| Formula | Space group | Case | Functional | CBM depth below vacuum [eV] | experimental value |
|---|---|---|---|---|---|
| zircon-type HfSiO4 | - | (110) surface plane, d_slab = 9.3 Å | PBE | 3.37 | - |
| 1T-SnSe2 | P-3m1 | sheet, 1 layer | r2SCAN+rVV10 | 5.27 | SnSe2 (P-3m1): electron affinity 5.18 eV (n-type) |
| As2 Ga3 Sb1 | Imm2 | (010) surface plane, d_slab = 18.8 Å | PBE+D3(BJ) | 4.22 | - |
| CsCl-type CsI | Pm-3m | (110) surface plane, d_slab = 9.6 Å | HSE06 | 1.26 | CsI (Pm-3m): electron affinity 0.1 eV |
| w-BN | P63mc | (11-20) surface plane, d_slab = 11.5 Å | PBE | 2.71 | BN (cubic, F-43m): electron affinity -0.3 eV |
| Mg1 O2 Zn1 | R-3m | (10-10) surface plane, d_slab = 3.5 Å | PBE+D3(BJ) | 4.07 | - |
| SrSnSe2 | R-3m | (11-20) surface, 8.8 Å film | LAK | 2.34 | - |
| orthorhombic tridymite (SiO2) | C2221 | (110) surface plane, d_slab = 13.1 Å | WC | 4.53 | SiO2 (phase not stated): electron affinity 0.9 eV |
| La1 Na1 S2 | I41/amd | (110) surface plane, d_slab = 8.1 Å | HSE06@PBE | 1.71 | - |
| Cl2 Nb1 S2 | C2/m | nanosheet, 1L | PBE+D3(BJ) | 4.00 | - |
| Cd1 O1 | - | (001) thin film, approx. thickness 7 Å, Mg instead of the outermost Cd | PBE | 3.53 | - |
| As1 Ga1 | - | (10-10) thin film, approx. thickness 10 Å, N instead of the outermost As | HSE06@PBE | 4.70 | - |